Calculated properties

crystal & system & theory & remark & isotropic ¹⁷⁷Hf hyperfine coupling a [MHz] & axial ¹⁷⁷Hf hyperfine coupling b (A∥ = a + 2b) [MHz] \\
\hline
m-hafnium(IV) oxide & molybdenum-for-hafnium substitution (Mo$_{Hf}$), charge 0, spin 1, about C1 symmetry, nucleus: Hf with 7 O at 2.04 to 2.25 Å, 3.41 Å from the atom with the most spin & DD-PBE0 on HSE06 geometries & hardly checked against measurements for such a metal; the isotropic part lacks core polarization & 7.88 & 0.33 \\